{"compound": "cubic Nb₆TiPt", "space_group": "Pm3̄", "method": "PET-OMat-S (machine-learned potential)", "speed of sound (longitudinal, polycrystalline) [km/s]": 5.027, "transverse elastic wave velocity in the polycrystal [km/s]": 2.375, "Debye temperature Θ_D from the average sound velocity [K]": 304.1}
{"compound": "orthorhombic NbMoSi", "space_group": "Fmmm", "method": "PBEsol", "speed of sound (longitudinal, polycrystalline) [km/s]": 6.870, "transverse elastic wave velocity in the polycrystal [km/s]": 3.736, "Debye temperature Θ_D from the average sound velocity [K]": 502.6}
{"compound": "tetragonal Pd₃PtAg₂Ga₂", "space_group": "I4mm", "method": "PBEsol", "speed of sound (longitudinal, polycrystalline) [km/s]": 4.440, "transverse elastic wave velocity in the polycrystal [km/s]": 2.124, "Debye temperature Θ_D from the average sound velocity [K]": 289.0}
{"compound": "monoclinic Al₂In", "space_group": "C2/m", "method": "r²SCAN", "speed of sound (longitudinal, polycrystalline) [km/s]": 3.941, "transverse elastic wave velocity in the polycrystal [km/s]": 1.625, "Debye temperature Θ_D from the average sound velocity [K]": 202.7}
{"compound": "Mg4SiGe3N8", "space_group": "P1", "method": "PBEsol", "speed of sound (longitudinal, polycrystalline) [km/s]": 8.225, "transverse elastic wave velocity in the polycrystal [km/s]": 4.636, "Debye temperature Θ_D from the average sound velocity [K]": 680.3}
{"compound": "cubic SrCaMgGa", "space_group": "F4̄3m", "method": "SevenNet-0 (machine-learned potential)", "speed of sound (longitudinal, polycrystalline) [km/s]": 3.373, "transverse elastic wave velocity in the polycrystal [km/s]": 1.432, "Debye temperature Θ_D from the average sound velocity [K]": 155.4}
{"compound": "cubic AgAuSn", "space_group": "F4̄3m", "method": "SevenNet-0 (machine-learned potential)", "speed of sound (longitudinal, polycrystalline) [km/s]": 2.630, "transverse elastic wave velocity in the polycrystal [km/s]": 0.409, "Debye temperature Θ_D from the average sound velocity [K]": 48.73}
{"compound": "tetragonal BeCuAgSnTe₄", "space_group": "I4̄", "method": "PBEsol", "speed of sound (longitudinal, polycrystalline) [km/s]": 3.602, "transverse elastic wave velocity in the polycrystal [km/s]": 1.801, "Debye temperature Θ_D from the average sound velocity [K]": 198.5}
{"compound": "antiperovskite Y₃InC", "method": "PBEsol", "speed of sound (longitudinal, polycrystalline) [km/s]": 5.530, "transverse elastic wave velocity in the polycrystal [km/s]": 3.446, "Debye temperature Θ_D from the average sound velocity [K]": 397.3}
{"compound": "monoclinic SnSi₃CGe₃", "space_group": "Pm", "method": "PBEsol", "speed of sound (longitudinal, polycrystalline) [km/s]": 5.585, "transverse elastic wave velocity in the polycrystal [km/s]": 3.151, "Debye temperature Θ_D from the average sound velocity [K]": 384.7}
{"compound": "LuCo4Au", "space_group": "F-43m", "method": "MACE-MPA-0 (machine-learned potential)", "speed of sound (longitudinal, polycrystalline) [km/s]": 4.219, "transverse elastic wave velocity in the polycrystal [km/s]": 2.183, "Debye temperature Θ_D from the average sound velocity [K]": 302.4}
{"compound": "Ta2Ru2CN", "space_group": "Pm", "method": "PBEsol", "speed of sound (longitudinal, polycrystalline) [km/s]": 5.009, "transverse elastic wave velocity in the polycrystal [km/s]": 2.442, "Debye temperature Θ_D from the average sound velocity [K]": 354.4}
{"compound": "cubic Sr₂CdH₆", "space_group": "Fm3̄m", "method": "PET-OMAD-S (machine-learned potential)", "speed of sound (longitudinal, polycrystalline) [km/s]": 4.090, "transverse elastic wave velocity in the polycrystal [km/s]": 2.396, "Debye temperature Θ_D from the average sound velocity [K]": 341.4}
{"compound": "Ca2CuNi2", "space_group": "Immm", "method": "PBEsol", "speed of sound (longitudinal, polycrystalline) [km/s]": 4.910, "transverse elastic wave velocity in the polycrystal [km/s]": 2.645, "Debye temperature Θ_D from the average sound velocity [K]": 336.9}
{"compound": "BaSrSi", "space_group": "F-43m", "method": "PBEsol", "speed of sound (longitudinal, polycrystalline) [km/s]": 3.398, "transverse elastic wave velocity in the polycrystal [km/s]": 1.842, "Debye temperature Θ_D from the average sound velocity [K]": 181.5}
{"compound": "orthorhombic TiNbAl₂", "space_group": "Pmn2₁", "method": "PBEsol", "speed of sound (longitudinal, polycrystalline) [km/s]": 6.851, "transverse elastic wave velocity in the polycrystal [km/s]": 3.828, "Debye temperature Θ_D from the average sound velocity [K]": 502.4}